{"compound": "orthorhombic Y₃ZnN(100) surface", "space_group": "Cmcm, No. 63", "system": "3.5 Å thick film", "method": "SevenNet-0 (machine-learned potential)", "specific surface energy [J/m^2]": 0.9}
{"compound": "trigonal Mg₂HgZnS₄(11-20) surface", "space_group": "P3m1, No. 156", "system": "9.9 Å thick film", "method": "SG4", "electron affinity [eV]": 3.9}
{"compound": "orthorhombic CZSiS", "system": "substitutional antimony on the zinc site, site fraction 1/4", "method": "GGA-PBEsol", "M_tot per cell [Bohr magnetons]": 1, "maximum atom-resolved spin moment [Bohr magnetons]": 0.264}
{"compound": "orthorhombic WSi₂C₃(010) surface", "space_group": "Imm2, No. 44", "system": "14.3 Å thick film", "method": "BLYP", "electronic DOS in a window of about ±0.2 eV centered on the Fermi energy [states/eV per atom]": 0.298}
{"compound": "triclinic ZnTiO₃ (zinc metatitanate)", "space_group": "P-1, No. 2", "system": "(001) surface plane, 10.0 Å thick film", "experiment": "bulk ZnTiO3 (R-3): band gap 3.1 eV", "method": "LDA", "calculated minimum vertical band gap [eV]": 3.014}
{"compound": "MnCu3Al4", "space_group": "P4/mmm", "system": "(110) surface, 10.3 Å film", "method": "HSE", "spin polarization P close to the Fermi level [%]": -15.98, "maximum atom-resolved spin moment [Bohr magnetons]": 4.113}
{"compound": "tetragonal Pt₂Si (diplatinum silicide)", "space_group": "I4/mmm, No. 139", "method": "MS0", "electronic DOS in a window of about ±0.4 eV centered on the Fermi energy [states/eV per atom]": 0.264}
{"compound": "tetragonal IrIn₂", "space_group": "I4/mcm, No. 140", "method": "GAM", "remark": "doubtful: it includes the strain energy of another functional's geometry", "heat of formation [eV per atom]": 0.0}